F on O's site in amorphous InGaZnO4 of low density (5.53 g/cm³), at an O site originally bonded to Ga at 1.87 Å, In at 2.11 Å, In at 2.24 Å, In at 2.42 Å | DD-PBE0 (remark: a learned potential made the glass; not checked against measurements; one site in one model; includes a lasting rearrangement of the glass) | reaction energy for filling the oxygen vacancy with ½F$_2$ (charge state 0 → +1, Fermi level at the CBM, negative if favorable): -3.97 eV | reaction energy for filling the oxygen vacancy with ½F$_2$ (charge state +2 → +1, Fermi level at the CBM, negative if favorable): -5.05 eV